Calculated properties

formula	symmetry	case	experimental value	method	result
Al4GaP4Sb	Cm	-	-	GFN1-xTB (tight binding)	volume per atom 22 Å³/atom
Ga3AlAs4	#25	point defect Ge(Al), 1 in 4	Ga0.75Al0.25As (alloy, F-43m): band gap = 1.81 eV (film, 300 K, direct, reflectivity)	DFT-PBEsol	theoretical largest energy gap near the Fermi level 0.426 eV; theoretical E_gap (HOMO-LUMO) 0.000 eV